Calculated properties

| Formula | Space group | System | Method | Remark | Equilibrium E<sub>a</sub> for V-vacancy-assisted diffusion from the ground-state site, V-rich [eV] | Equilibrium activation energy Q for diffusion via N vacancies in the V-rich limit, measured from its lowest-energy site [eV] | Equilibrium activation energy Q for diffusion via V vacancies in the N-rich limit, measured from its lowest-energy site [eV] | Equilibrium E<sub>a</sub> for N-vacancy-assisted diffusion from the ground-state site, N-rich [eV] |
|---|---|---|---|---|---|---|---|---|
| VN | P-6m2, #187 | gallium impurity atoms dissolved, Δμ<sub>i</sub> ≤ 0 and vacancy E<sub>f</sub> ≥ 0 as the only bounds on the rich limits, no limits from other compounds | RPBE on r2SCAN geometries | the same calculation in r2SCAN missed its lab check; this route is in doubt | 5.99 | 5.07 | 4.04 | 10.91 |